hybrid DFT (HSE06) predicts that cubic monocalcium silicate perovskite has a computed smallest valence-to-conduction band gap at the same k-point of 6.983 eV.

B3LYP gives Cu2O (space group Pn-3m) (+1.5% uniaxial strain along [110]) a computed smallest valence-to-conduction band gap at the same k-point of 2.496 eV. Experimentally, unstrained Cu2O (Pn-3m) has a band gap of 2.0 eV (0 K).

HISS predicts that HgCd3STe3 (space group R3m) has a computed smallest valence-to-conduction band gap at the same k-point of 0.945 eV.

hybrid DFT (HSE06) predicts that ordered In₀.₂₅Al₀.₇₅N (space group Pm, No. 6) has a computed smallest valence-to-conduction band gap at the same k-point of 3.377 eV.